First-principles data

SiO2(101) surface (α-cristobalite) bearing 4.9 OH/nm² as single silanols, reaction O-AlMe2* + N2O → O-AlMe(OMe)* + N2 (oxidant's insertion; following O-H* + AlMe3 → O-AlMe2* + CH4; the grafted Al is bonded to one O and one OH of the surface), 1.63 nm² supercell; HSE06-D3(BJ)//r2SCAN+rVV10 (remark: not checked against measurements); surface reaction barrier from the adsorbed reactant, E_act 1.99 eV; apparent barrier referenced to separated reactants 1.69 eV; activation energy of the reverse reaction starting from the adsorbed products 5.48 eV; overall reaction barrier, maximum energy rise from any state to a subsequent state, including product desorption 1.99 eV
silicon (100)-(2×1) with a single hydrogen on each dimer atom, etch step (*Si)2(*SiH)SiH + CF2(g) → (*Si)2SiH-CF2-*SiH (CF2 inserting into the Si-Si dimer bond), 1.18 nm² supercell; r2SCAN+rVV10 (remark: this method missed its lab check on barriers); forward activation barrier starting from the adsorbed reactant 0.40 eV; energy of the TS referenced to the separated reactants 0.22 eV; E_a,rev 2.74 eV; highest overall barrier between any state and a later state on the energy profile 0.40 eV